Computed values

H/Al(100) with 9.4 H atoms nm⁻² adsorbed on the originally clean surface (periodic surface cell, 1.27 nm² in area) was studied in r²SCAN+rVV10 (remark: from a provisional projection), where its pre-modification mean ICOHP of the Al-Al back bonds that survive, at surface Al that becomes bonded to 2 added H equals -2.06 eV and its back-bond strength as mean ICOHP after modification, intact Al–Al bonds of surface Al bonded to 2 added H equals -1.73 eV.